Calculated properties

* clean Si(001)-2×1, calculated in a cell of four dimers, reaction SiH2Cl2(g) → SiHCl2* + H* (dissociative adsorption) at the two atoms of one dimer (bare Si and bare Si), 1.18 nm² cell: r2SCAN+rVV10 Si-Si distance at the transition state (a bond that the reaction forms) 3.06 Å, H-Si distance at the transition state (a bond that the reaction forms) 1.70 Å, Si-H distance at the transition state (a bond that the reaction breaks) 1.61 Å, lower bound on the transition state's imaginary frequency 167 cm-1